Computed values

Within PW6B95-D3(BJ)//ωB97X-D3(BJ), the gas-phase reaction of Ni(CO)3 with H2 giving the oxidative-addition product NiH2(CO)3 (remark: the same calculation in ωB97M-V missed its lab check on activation energies) is found to have a 298 K enthalpy of the transition structure for elementary step 2 of 2 on the singlet PES relative to infinitely separated reactants of 158.5 kJ mol⁻¹.

Within PW6B95-D3(BJ)//ωB97X-D3(BJ), the gas-phase silylation WH2Cp2 + SiH4 → WH2(SiH3)Cp + CpH (remark: not checked against measurements; strong spin-orbit coupling is left out) is found to have a 298 K enthalpy of the transition structure for elementary step 1 of 2 on the singlet PES relative to infinitely separated reactants of 180.1 kJ mol⁻¹.

the gas-phase ligand-exchange reaction IrF6 + Zn(C2H5)2 → Ir(C2H5)F5 + Zn(C2H5)F was studied in PBE0-D3(BJ)//ωB97X-D3(BJ) (remark: not checked against measurements; one step's saddle wasn't found in DFT; strong spin-orbit coupling is left out), where its transition-state enthalpy at 298 K (relative to the separated reactants, quartet path, step 2 of 2) equals -103.4 kJ/mol.

the gas-phase silylation Ir(acac)(cod) + SiH4 → Ir(SiH3)(cod) + Hacac (Hacac: acetylacetone (enol), acac: acetylacetonate, cod: 1,5-cyclooctadiene) was studied in PW6B95-D3(BJ)//ωB97X-D3(BJ) (remark: not checked against measurements), where its 298 K enthalpy of the transition structure for elementary step 1 of 2 on the singlet PES relative to infinitely separated reactants equals 14.8 kJ mol⁻¹.

Within CCSD(T)//ωB97X-D3(BJ), the gas-phase reaction of MoI4 with SiH4 giving the oxidative-addition product MoH(SiH3)I4 (remark: the same calculation in ωB97M-V missed its lab check on activation energies; part of the path wasn't followed, so the barrier may be higher; its basis overbinds saddles with such heavy atoms, so the barrier is probably too low) is found to have a relative enthalpy ΔH of the singlet TS at 298 K (separated reactants as zero) of 136.1 kJ mol⁻¹.

the gas-phase ligand exchange Rh(C2H4)2Cp + AlH3 → RhH(C2H4)2 + AlH2Cp was studied in PW6B95-D3(BJ)//ωB97X-D3(BJ) (remark: not checked against measurements), where its 298 K enthalpy of the transition structure for elementary step 1 of 2 on the singlet PES relative to infinitely separated reactants equals 8.3 kJ mol⁻¹.

the reaction PtCl2(CO)2(g) + SiH2Cl2(g) → Pt(SiHCl2)Cl(CO)2(g) + HCl(g) was studied in r2SCAN-D4//ωB97X-D3(BJ) (remark: not checked against measurements; a lower saddle may exist), where its 298 K enthalpy of the transition structure for elementary step 2 of 2 on the singlet PES relative to infinitely separated reactants equals 82.8 kJ mol⁻¹.

Within PBE0-D3(BJ)//ωB97X-D3(BJ), the gas-phase protolysis Pt(CH3)3Cp + HCl → Pt(CH3)2CpCl + CH4 (remark: the same calculation in ωB97M-V missed its lab check on activation energies) is found to have a 298 K enthalpy of the transition structure for elementary step 1 of 2 on the singlet PES relative to infinitely separated reactants of 107.7 kJ mol⁻¹.

the gas-phase reaction of IrCl(CO)2 with H2 giving the oxidative-addition product IrH2Cl(CO)2 was studied in CCSD(T)//ωB97X-D3(BJ) (remark: the same calculation in ωB97M-V missed its lab check on activation energies; its basis overbinds saddles with such heavy atoms, so the barrier is probably too low), where its 298 K enthalpy of the transition structure for elementary step 2 of 2 on the singlet PES relative to infinitely separated reactants equals -23.8 kJ mol⁻¹.

the gas-phase oxidative addition NbCp(CO)3 + SiH4 → NbH(SiH3)Cp(CO)3 was studied in PBE0-D3(BJ)//ωB97X-D3(BJ) (remark: the same calculation in ωB97M-V missed its lab check on activation energies), where its 298 K enthalpy of the transition structure for elementary step 2 of 2 on the singlet PES relative to infinitely separated reactants equals -91.2 kJ mol⁻¹.

Within PBE0-D3(BJ)//ωB97X-D3(BJ), MoOF4 + BCl3 → Mo(BCl2O)ClF4 (addition, gas phase) (remark: not checked against measurements) is found to have a 298 K enthalpy of the transition structure for elementary step 2 of 2 on the singlet PES relative to infinitely separated reactants of 33.6 kJ mol⁻¹.

Within PW6B95-D3(BJ)//ωB97X-D3(BJ), the gas-phase oxidative addition Mo(CH2CHCH2)Cp(CO) + H2 → MoH2(CH2CHCH2)Cp(CO) (remark: the same calculation in ωB97M-V missed its lab check on activation energies) is found to have a 298 K enthalpy of the transition structure for elementary step 2 of 2 on the singlet PES relative to infinitely separated reactants of -76.4 kJ mol⁻¹.

the reaction IrCl3(g) + SiH4(g) → Ir(SiH3)Cl2(g) + HCl(g) was studied in ωB97M-V//ωB97X-D3(BJ) (remark: not checked against measurements; strong spin-orbit coupling is left out), where its ΔH_TS (T = 298 K, triplet, step 1/2, rel. to separated reactants) equals -86.0 kJ mol⁻¹.

the gas-phase ligand exchange Pt(CH3)2(cod) + Si2H6 → PtH(CH3)(cod) + CH3SiH2SiH3 (cod: 1,5-cyclooctadiene) was studied in r2SCAN-D4//ωB97X-D3(BJ) (remark: not checked against measurements; part of the path wasn't followed, so the barrier may be higher), where its 298 K enthalpy of the transition structure for elementary step 2 of 2 on the singlet PES relative to infinitely separated reactants equals 57.3 kJ mol⁻¹.

the gas-phase reaction HCl + Si(NH2)4 → NH3 + SiCl(NH2)3 (second reactant: a molecular model of an amino group; surface modeled: silicon nitride) was studied in PBE0-D3(BJ)//ωB97X-D3(BJ) (remark: not checked against measurements), where its 298 K enthalpy of the transition structure for elementary step 1 of 2 on the singlet PES relative to infinitely separated reactants equals -53.6 kJ mol⁻¹.

the gas-phase ligand-exchange reaction RuF5 + AlH3 → RuHF4 + AlH2F was studied in ωB97M-V//ωB97X-D3(BJ) (remark: not checked against measurements; part of the path wasn't followed, so the barrier may be higher), where its transition-state enthalpy at 298 K (relative to the separated reactants, quartet path) equals -33.1 kJ/mol.

the gas-phase ligand exchange Rh(C2H4)2Cp + Al(CH3)3 → Rh(C2H4)2(CH3) + Al(CH3)2Cp was studied in r2SCAN-D4//ωB97X-D3(BJ) (remark: not checked against measurements), where its 298 K enthalpy of the transition structure for elementary step 1 of 2 on the singlet PES relative to infinitely separated reactants equals 64.7 kJ mol⁻¹.

the gas-phase ligand-exchange reaction BCl3 + AlH3 → BHCl2 + AlH2Cl was studied in r2SCAN-D4//ωB97X-D3(BJ) (remark: not checked against measurements), where its 298 K enthalpy of the transition structure for elementary step 2 of 2 on the singlet PES relative to infinitely separated reactants equals -105.3 kJ mol⁻¹.

the gas-phase ligand-exchange reaction BBr3 + AlCl3 → BBr2Cl + AlBrCl2 was studied in PBE0-D3(BJ)//ωB97X-D3(BJ) (remark: not checked against measurements), where its 298 K enthalpy of the transition structure for elementary step 1 of 2 on the singlet PES relative to infinitely separated reactants equals -30.2 kJ mol⁻¹.

Within ωB97M-V//ωB97X-D3(BJ), the gas-phase ligand-exchange reaction IrF6 + SiH2I2 → IrF5I + SiH2FI (remark: not checked against measurements; one step's saddle wasn't found in DFT; strong spin-orbit coupling is left out) is found to have a transition-state enthalpy at 298 K (relative to the separated reactants, quartet path, step 2 of 2) of -76.8 kJ/mol.

Within PBE0-D3(BJ)//ωB97X-D3(BJ), the gas-phase ligand exchange Ru(Me-amd)2(CO)2 + BH3 → RuH(Me-amd)(CO)2 + BH2N(C(CH3)(NCH3))(CH3) (Me-amd: N,N'-dimethylacetamidinate) (remark: not checked against measurements) is found to have a 298 K enthalpy of the transition structure for elementary step 2 of 2 on the singlet PES relative to infinitely separated reactants of -75.0 kJ mol⁻¹.

the gas-phase reaction HN(CH3)2 + Si(OH)3(Si(OH)3) → SiH(OH)3 + Si(OH)3(N(CH3)2) (second reactant: a molecular model of an oxygen vacancy, which is an Si-Si bond; surface modeled: silica) was studied in r2SCAN-D4//ωB97X-D3(BJ) (remark: not checked against measurements), where its 298 K enthalpy of the transition structure for elementary step 1 of 2 on the singlet PES relative to infinitely separated reactants equals 52.9 kJ mol⁻¹.

the gas-phase ligand exchange SiF4 + Al(CH3)2Cl → SiClF3 + Al(CH3)2F was studied in ωB97M-V//ωB97X-D3(BJ) (remark: not checked against measurements), where its 298 K enthalpy of the transition structure for elementary step 2 of 2 on the singlet PES relative to infinitely separated reactants equals 9.2 kJ mol⁻¹.

the gas-phase ligand-exchange reaction IrF6 + Al(CH3)3 → Ir(CH3)F5 + Al(CH3)2F was studied in ωB97M-V//ωB97X-D3(BJ) (remark: not checked against measurements; strong spin-orbit coupling is left out), where its transition-state enthalpy at 298 K (relative to the separated reactants, quartet path, step 2 of 2) equals -201.5 kJ/mol.

the gas-phase protolysis NbI5 + N2H4 → Nb(NH2NH)I4 + HI was studied in PW6B95-D3(BJ)//ωB97X-D3(BJ) (remark: the same calculation in ωB97M-V missed its lab check on activation energies), where its 298 K enthalpy of the transition structure for elementary step 2 of 2 on the singlet PES relative to infinitely separated reactants equals -40.7 kJ mol⁻¹.

Within PBE0-D3(BJ)//ωB97X-D3(BJ), the gas-phase ligand-exchange reaction Ni(CH2CHCH2)2 + AlCl3 → Ni(CH2CHCH2)Cl + Al(CH2CHCH2)Cl2 (remark: not checked against measurements; a lower saddle may exist) is found to have a 298 K enthalpy of the transition structure for elementary step 1 of 2 on the singlet PES relative to infinitely separated reactants of -44.6 kJ mol⁻¹.

the formation of NiCl and CH3Cl from NiCl2 and CH3 via gas-phase abstraction was studied in CCSD(T)//ωB97X-D3(BJ) (remark: the same calculation in ωB97M-V missed its lab check on activation energies; its basis overbinds saddles with such heavy atoms, so the barrier is probably too low), where its transition-state enthalpy at 298 K (relative to the separated reactants, doublet path, step 1 of 2) equals -43.7 kJ/mol.

Within ωB97M-V//ωB97X-D3(BJ), the gas-phase ligand exchange Pt(acac)2 + Si2H6 → PtH(acac) + CH3C(O)CHC(CH3)OSiH2SiH3 (acac: acetylacetonate) (remark: not checked against measurements) is found to have a 298 K enthalpy of the transition structure for elementary step 1 of 2 on the singlet PES relative to infinitely separated reactants of 93.2 kJ mol⁻¹.

the gas-phase ligand exchange MoF6 + AlCl3 → MoClF5 + AlCl2F was studied in CCSD(T)//ωB97X-D3(BJ) (ωB97X-V for some structures) (remark: not checked against measurements; its basis overbinds saddles with such heavy atoms, so the barrier is probably too low), where its 298 K enthalpy of the transition structure for elementary step 1 of 2 on the singlet PES relative to infinitely separated reactants equals -26.7 kJ mol⁻¹.

Within PW6B95-D3(BJ)//ωB97X-D3(BJ), the gas-phase protolysis Ru(dmpd)2 + HCl → Ru(dmpd)Cl + Hdmpd (Hdmpd: 2,4-dimethyl-1,3-pentadiene, dmpd: 2,4-dimethylpentadienyl) (remark: the same calculation in ωB97M-V missed its lab check on activation energies) is found to have a 298 K enthalpy of the transition structure for elementary step 1 of 2 on the singlet PES relative to infinitely separated reactants of 27.7 kJ mol⁻¹.

Within r2SCAN-D4//ωB97X-D3(BJ), the gas-phase formation of W(NH2NH)Cl4 and HCl from WCl5 and N2H4 by protonolysis (remark: the same calculation in ωB97M-V missed its lab check on activation energies; a lower saddle may exist; a far lower saddle may exist; strong spin-orbit coupling is left out) is found to have a transition-state enthalpy at 298 K (relative to the separated reactants, doublet path, step 1 of 2) of -41.9 kJ/mol.

Within ωB97M-V//ωB97X-D3(BJ), the gas-phase ligand exchange NbI5 + AlH(CH3)2 → NbHI4 + Al(CH3)2I (remark: not checked against measurements) is found to have a 298 K enthalpy of the transition structure for elementary step 2 of 2 on the singlet PES relative to infinitely separated reactants of -126.4 kJ mol⁻¹.